Simulation summary

Formula; Symmetry; Case; Functional; Remark; Result
diamond cubic Si; Fd-3m, no. 227; germanium at a substitutional site complexed with the carbon interstitial (Ge_Si–Cᵢ), charge -1, spin 1/2, about Cs symmetry, nucleus: C with 3 Si at 1.76 to 1.80 Å, part of the defect, 1.76 Å from the atom with the most spin; PBEsol on HSE06 geometries; rough, as it's sensitive to the k-mesh; "¹³C Fermi contact term a 3.01 MHz; anisotropic ¹³C HFC A_aniso (A∥ = A_iso + 2A_aniso) 1.12 MHz"
4H-SiC; P6₃mc, no. 186; substitutional chromium on the silicon site (CrSi), 4H polytype, charge 0, spin 1, on the quasi-cubic site of Si, about C3v symmetry, nucleus: C with 4 Si at 1.89 to 1.90 Å, 3.11 Å from the atom with the most spin; HSE06; -; "¹³C Fermi contact term a -0.55 MHz; anisotropic ¹³C HFC A_aniso (A∥ = A_iso + 2A_aniso) 0.90 MHz; net spin within the atom's Voronoi cell -0.006 electrons; local p-channel spin population (PAW-sphere projection) -0.004 electrons"
C; Fd-3m, no. 227; aluminum at a substitutional site (AlC), charge 0, spin 1/2, about C3v symmetry, nucleus: C with 4 C at 1.53 to 1.54 Å, 3.72 Å from the atom with the most spin, mean of 3 alike; HSE06; -; "¹³C Fermi contact term a 3.61 MHz; anisotropic ¹³C HFC A_aniso (A∥ = A_iso + 2A_aniso) 1.61 MHz; net spin within the atom's Voronoi cell 0.009 electrons; net s-electron spin within the atom's projector augmented-wave sphere 0.001 electrons; local p-channel spin population (PAW-sphere projection) 0.006 electrons"
α-quartz SiO₂; -; substitutional carbon on the silicon site complexed with a native oxygen interstitial (C_Si–Oᵢ), charge +1, spin 1/2, about C1 symmetry, nucleus: C with 3 O at 1.27 to 1.28 Å, part of the defect, 3.01 Å from the atom with the most spin; HSE06; -; "¹³C Fermi contact term a -0.05 MHz; anisotropic ¹³C HFC A_aniso (A∥ = A_iso + 2A_aniso) 0.66 MHz; net spin within the atom's Voronoi cell -0.001 electrons"